First-principles data

Compound & System & Theory & Remark & Ea,app (from the gas-phase reactant) [eV] \\
\hline
reaction Ru(CH2CHCHCH2)(PhEt)* → Ru(CH2CHCCH2)(PhEt)* + H* on Ru(10-15) precovered with 5.9 CO per nm² & 1.69 nm² cell, PhEt: ethylbenzene & RPBE//rev-vdW-DF2 & any barrier to entering the layer is left out & 0.85 \\
the reaction Ir(EtCp)(cod)* → Ir(cyclo[C(CHCH3)CHCHCHCH])(cod)* + H* on Ir(211) precovered with 5.5 H per nm² & 1.82 nm² cell, cod: 1,5-cyclooctadiene & rev-vdW-DF2 & this method missed its lab check on clean surfaces' barriers; any barrier to entering the layer is left out & -2.28 \\
elementary step HCOOH* → HCOO* + H* on I-covered Mo(110) with 5.3 preadsorbed I atoms per nm² & periodic surface cell of 1.12 square nanometres & r²SCAN+rVV10//rev-vdW-DF2 & the same calculation in rev-vdW-DF2 missed its lab check on clean surfaces' barriers; the layer rearranges into a higher form than its reference, and a lower one may exist; any barrier to entering the layer is left out & -0.70 \\